{"compound": "S", "space_group": "Pbam", "system": "-1% uniaxial strain along [001]", "method": "PBE+D3(BJ)", "electronic density of states near the Fermi level (within about 0.2 eV) [states/eV per atom]": 0.474, "average Fermi velocity [10⁵ m/s]": 7.545, "uniaxial stress σ (positive in tension) [GPa]": -2.611}
{"compound": "SrEuAl8", "space_group": "Cmmm", "system": "-4.5% biaxial strain in (001), no Poisson relaxation", "method": "GGA-PBE", "remark": "doubtful", "electronic density of states near the Fermi level (within about 0.2 eV) [states/eV per atom]": 0.323, "electron spin polarization in an energy window around EF [%]": 24.32}
{"compound": "HgMnTe2", "space_group": "P-4m2", "method": "GGA-PBE", "remark": "not the ground state; doubtful", "electronic density of states near the Fermi level (within about 0.2 eV) [states/eV per atom]": 0.105, "electron spin polarization in an energy window around EF [%]": 6.69}
{"compound": "Zr5CN4", "space_group": "C2/m", "method": "LAK", "electronic density of states near the Fermi level (within about 0.2 eV) [states/eV per atom]": 0.288}
{"compound": "Ag5CuGaSn", "space_group": "Pmm2", "system": "uniaxial [100] strain of -0.75%", "method": "GGA-PBE", "electronic density of states near the Fermi level (within about 0.2 eV) [states/eV per atom]": 0.268, "E(ε) − E(0) [meV/atom]": 0.317, "uniaxial stress σ (positive in tension) [GPa]": -0.640}
{"compound": "In2ScAlO6", "space_group": "P4/mmm", "system": "constrained to the La2ScAlO6 lattice", "method": "GGA-PBE", "electronic density of states near the Fermi level (within about 0.2 eV) [states/eV per atom]": 0.390}
{"compound": "MnCoAs4", "space_group": "P2/m", "system": "under biaxial strain of +2% in the (001) plane", "method": "revPBE", "electronic density of states near the Fermi level (within about 0.2 eV) [states/eV per atom]": 0.437, "electron spin polarization in an energy window around EF [%]": -65.70, "maximum spin magnetic moment on a single atom [Bohr magnetons]": 0.712}
{"compound": "MoNbSe4", "space_group": "P-6m2", "system": "at 8 GPa", "method": "PBE+D3(BJ)", "electronic density of states near the Fermi level (within about 0.2 eV) [states/eV per atom]": 0.429}
{"compound": "KLaWO4", "space_group": "I4mm", "method": "GGA-PBEsol", "electronic density of states near the Fermi level (within about 0.2 eV) [states/eV per atom]": 0.411}
{"compound": "TaNbS5", "space_group": "I4mm", "method": "r²SCAN", "electronic density of states near the Fermi level (within about 0.2 eV) [states/eV per atom]": 0.424}
{"compound": "Sc2CO", "space_group": "P-6m2", "method": "DFT-LDA", "electronic density of states near the Fermi level (within about 0.2 eV) [states/eV per atom]": 0.092}
{"compound": "HfNbC2", "space_group": "P4/mmm", "system": "+4.5% biaxial strain in (001), no Poisson relaxation", "method": "GGA-PBEsol", "electronic density of states near the Fermi level (within about 0.2 eV) [states/eV per atom]": 0.314, "average Fermi velocity [10⁵ m/s]": 6.865, "E(ε) − E(0) [meV/atom]": 92.56, "average in-plane stress (tensile positive) [GPa]": 25.00}
{"compound": "Ga2AlInAs3Sb", "space_group": "Pmm2", "system": "under biaxial strain of -3% in the (010) plane", "method": "GGA-PBE", "electronic density of states near the Fermi level (within about 0.2 eV) [states/eV per atom]": 0.030}
{"compound": "hexagonal silver oxide", "space_group": "P-3m1", "system": "under biaxial strain of +4.5% in the (0001) plane", "method": "LAK", "electronic density of states near the Fermi level (within about 0.2 eV) [states/eV per atom]": 0.524, "average Fermi velocity [10⁵ m/s]": 3.258, "E(ε) − E(0) [meV/atom]": 7.473, "average in-plane stress (tensile positive) [GPa]": 1.350}
{"compound": "Al4NbRu5", "space_group": "P4/m", "system": "+1.5% shear strain between [110] and [001]", "method": "optB86b-vdW", "electronic density of states near the Fermi level (within about 0.2 eV) [states/eV per atom]": 0.559}
{"compound": "Hf3SiO4", "space_group": "Imm2", "method": "GGA-PBEsol", "electronic density of states near the Fermi level (within about 0.2 eV) [states/eV per atom]": 0.395}